First-principles data

MoPd12Sn3 [P4/mmm] | r2SCAN meta-GGA | ρλ product along the least favorable axis 52.9 ×10⁻¹⁶ Ω m² | transport spin polarisation 28 %
Ag3Au2Pd2 [C2/m, no. 12] | r2SCAN meta-GGA | ρλ product along the least favorable axis 15.4 ×10⁻¹⁶ Ω m²
Hf3Si4Zr [Pm, no. 6] | r2SCAN meta-GGA | ρλ product along the least favorable axis 35.6 ×10⁻¹⁶ Ω m²
CSbTiZr [P-3m1, no. 164] | r2SCAN meta-GGA | ρλ product along the least favorable axis 19.6 ×10⁻¹⁶ Ω m²
InPd7 [I4/mmm, no. 139] | r2SCAN meta-GGA | ρλ product along the least favorable axis 13.5 ×10⁻¹⁶ Ω m²
AlMnZr [Imma, no. 74] | r2SCAN meta-GGA | ρλ product along the least favorable axis 18.5 ×10⁻¹⁶ Ω m² | transport spin polarisation 19 %
AgInSbSe4 [Imma] | r²SCAN+rVV10 | ρλ product along the least favorable axis 44.1 ×10⁻¹⁶ Ω m²
In4RuSc5 [P4/mmm, no. 123] | r2SCAN meta-GGA | ρλ product along the least favorable axis 23.0 ×10⁻¹⁶ Ω m² | transport spin polarisation -10 %
Au5Ta [P4/mmm, no. 123] | r2SCAN meta-GGA | ρλ product along the least favorable axis 16.8 ×10⁻¹⁶ Ω m²
Al3Ga3Sc2 [Pmmm, no. 47] | r2SCAN meta-GGA | ρλ product along the least favorable axis 13.9 ×10⁻¹⁶ Ω m²
BaCu2Ga2 [C2/c, no. 15] | r2SCAN meta-GGA | ρλ product along the least favorable axis 39.6 ×10⁻¹⁶ Ω m²
AlPd12Zr3 [P4/mmm, no. 123] | r2SCAN meta-GGA | ρλ product along the least favorable axis 103 ×10⁻¹⁶ Ω m²
CoFe5Ge6 [P2/m, no. 10] | r2SCAN meta-GGA | ρλ product along the least favorable axis 32.8 ×10⁻¹⁶ Ω m²
CN4Ti8 [R-3m, no. 166] | r2SCAN meta-GGA | ρλ product along the least favorable axis 17.3 ×10⁻¹⁶ Ω m²
CoIn8Tm2 [P4/mmm, no. 123] | r2SCAN meta-GGA | ρλ product along the least favorable axis 33.7 ×10⁻¹⁶ Ω m²
PbPdPr [P-62m, no. 189] | r2SCAN meta-GGA | ρλ product along the least favorable axis 43.3 ×10⁻¹⁶ Ω m²